DFT results

[r2SCAN] B1 yttrium monosulphide, spin-orbit: if heavy: minimum over directions of the phonon-limited resistivity ρ at 300 K (r2SCAN, with SOC correction if any) = 23.49 μΩ-cm, resistivity along the most resistive direction divided by that along the least resistive (r²SCAN, any spin-orbit correction included) = 1.00, electron-phonon resistivity at 77 K in the Ziman approximation = 4.20 μΩ-cm, d ln ρe-ph/dT at T = 300 K (r2SCAN, SOC-corrected where applicable) = 0.356 % per K, electron transport relaxation time τtr at 300 K (Drude model, r2SCAN, incl. any SOC correction) = 4.4 fs, plasma frequency ωp (r²SCAN, with any spin-orbit correction) = 6.89 eV
[r2SCAN+DMFT at 600 K with a fixed double counting] Mn2FeGa (space group Imm2): T_vis of a 10 nm metal film from DMFT = 22 %, theoretical paramagnetic-state gap in the dynamical mean-field theory calculation of optical properties = 0.0 eV, ∫σ_DMFT(ω)dω/∫σ_band(ω)dω for ħω below 0.5 eV = 60 %, optical absorption coefficient α at λ = 5000 nm (DMFT) = 24.4 per μm, DMFT reflectance at 5000 nm = 81 %, share of incident solar energy absorbed by a flat surface in DMFT = 38.6 %
[r2SCAN+rVV10] Ba2PrInSe5 (space group Cmc21): enthalpy of formation = -1.92 eV atom⁻¹